First-principles data

We ran r²SCAN on VGe₂ in I4/mcm and found that its plasma frequency is 3.53 eV, its rms Fermi velocity is 3.80 ×10⁵ m/s, its resistivity times mean free path is 18.3 ×10⁻¹⁶ Ω m², its lowest plasma frequency is 3.39 eV, its highest plasma frequency is 3.59 eV and its resistivity times mean free path along best axis is 18.2 ×10⁻¹⁶ Ω m².

When TaRh8 in I4/mmm is calculated with r²SCAN, the plasma frequency is 5.07 eV, the rms Fermi velocity is 3.80 ×10⁵ m/s, the resistivity times mean free path is 8.09 ×10⁻¹⁶ Ω m², the lowest plasma frequency is 4.88 eV, the highest plasma frequency is 5.43 eV and the resistivity times mean free path along best axis is 7.13 ×10⁻¹⁶ Ω m².

When Co₄RuGa₅ in P4/mmm is calculated with r²SCAN, the plasma frequency is 3.47 eV, the rms Fermi velocity is 4.67 ×10⁵ m/s, the resistivity times mean free path is 20.6 ×10⁻¹⁶ Ω m², the lowest plasma frequency is 2.92 eV, the highest plasma frequency is 3.71 eV and the resistivity times mean free path along best axis is 17.8 ×10⁻¹⁶ Ω m².

When LaIrIn in Pnma is calculated with r²SCAN, the plasma frequency is 3.41 eV, the rms Fermi velocity is 4.14 ×10⁵ m/s, the resistivity times mean free path is 18.5 ×10⁻¹⁶ Ω m², the lowest plasma frequency is 2.17 eV, the highest plasma frequency is 4.27 eV and the resistivity times mean free path along best axis is 12.1 ×10⁻¹⁶ Ω m².

We ran r²SCAN on Er₃Ir₃Ga₈ in Immm and found that its plasma frequency is 2.95 eV, its rms Fermi velocity is 3.66 ×10⁵ m/s, its resistivity times mean free path is 22.9 ×10⁻¹⁶ Ω m², its lowest plasma frequency is 2.22 eV, its highest plasma frequency is 3.31 eV and its resistivity times mean free path along best axis is 18.3 ×10⁻¹⁶ Ω m².

We ran r²SCAN on TiRuRhSb in I4̄m2 and found that its plasma frequency is 2.09 eV, its rms Fermi velocity is 3.94 ×10⁵ m/s, its resistivity times mean free path is 50.9 ×10⁻¹⁶ Ω m², its lowest plasma frequency is 1.48 eV, its highest plasma frequency is 2.95 eV and its resistivity times mean free path along best axis is 27.1 ×10⁻¹⁶ Ω m².

We ran r²SCAN on LiRuPdSi in F4̄3m and found that its plasma frequency is 6.18 eV, its rms Fermi velocity is 7.96 ×10⁵ m/s and its resistivity times mean free path is 10.4 ×10⁻¹⁶ Ω m².

We ran r²SCAN on Mg₅Zr in C2/m and found that its plasma frequency is 4.20 eV, its rms Fermi velocity is 5.75 ×10⁵ m/s, its resistivity times mean free path is 17.2 ×10⁻¹⁶ Ω m², its lowest plasma frequency is 3.44 eV, its highest plasma frequency is 4.86 eV and its resistivity times mean free path along best axis is 11.8 ×10⁻¹⁶ Ω m².

We ran r²SCAN on Zr₂MnGe₂ in C2/m and found that its plasma frequency is 1.77 eV, its rms Fermi velocity is 2.08 ×10⁵ m/s, its resistivity times mean free path is 36.2 ×10⁻¹⁶ Ω m², its lowest plasma frequency is 1.66 eV, its highest plasma frequency is 1.89 eV and its resistivity times mean free path along best axis is 31.2 ×10⁻¹⁶ Ω m².

We ran r²SCAN on Ag₄ZnAl₇ in P3̄m1 and found that its plasma frequency is 6.43 eV, its rms Fermi velocity is 9.96 ×10⁵ m/s, its resistivity times mean free path is 12.8 ×10⁻¹⁶ Ω m², its lowest plasma frequency is 4.62 eV, its highest plasma frequency is 7.16 eV and its resistivity times mean free path along best axis is 10.7 ×10⁻¹⁶ Ω m².

When Ba₃Sr₄In₄ in Immm is calculated with r²SCAN, the plasma frequency is 1.35 eV, the rms Fermi velocity is 1.98 ×10⁵ m/s, the resistivity times mean free path is 59.7 ×10⁻¹⁶ Ω m², the lowest plasma frequency is 0.94 eV, the highest plasma frequency is 1.56 eV and the resistivity times mean free path along best axis is 45.0 ×10⁻¹⁶ Ω m².

We ran r²SCAN on Li₂YTl in Fm3̄m and found that its plasma frequency is 1.87 eV, its rms Fermi velocity is 3.52 ×10⁵ m/s and its resistivity times mean free path is 54.6 ×10⁻¹⁶ Ω m².

We ran r²SCAN on Y₆Co₂Pt in Immm and found that its plasma frequency is 1.55 eV, its rms Fermi velocity is 1.69 ×10⁵ m/s, its resistivity times mean free path is 38.0 ×10⁻¹⁶ Ω m², its lowest plasma frequency is 1.18 eV, its highest plasma frequency is 1.79 eV and its resistivity times mean free path along best axis is 29.0 ×10⁻¹⁶ Ω m².

When La₁₀Al₅Br₄ in I4/mcm is calculated with r²SCAN+rVV10, the plasma frequency is 1.32 eV, the rms Fermi velocity is 2.02 ×10⁵ m/s, the resistivity times mean free path is 61.8 ×10⁻¹⁶ Ω m², the lowest plasma frequency is 0.95 eV, the highest plasma frequency is 1.48 eV and the resistivity times mean free path along best axis is 50.8 ×10⁻¹⁶ Ω m².

When Sr₂Pt₄AgIn₃ in P4̄m2 is calculated with r²SCAN, the plasma frequency is 4.06 eV, the rms Fermi velocity is 6.08 ×10⁵ m/s, the resistivity times mean free path is 19.2 ×10⁻¹⁶ Ω m², the lowest plasma frequency is 4.06 eV, the highest plasma frequency is 4.07 eV and the resistivity times mean free path along best axis is 18.7 ×10⁻¹⁶ Ω m².

We ran r²SCAN on Nb₃GaCN in P3̄m1 and found that its plasma frequency is 3.86 eV, its rms Fermi velocity is 4.54 ×10⁵ m/s, its resistivity times mean free path is 16.4 ×10⁻¹⁶ Ω m², its lowest plasma frequency is 1.96 eV, its highest plasma frequency is 4.52 eV and its resistivity times mean free path along best axis is 12.2 ×10⁻¹⁶ Ω m².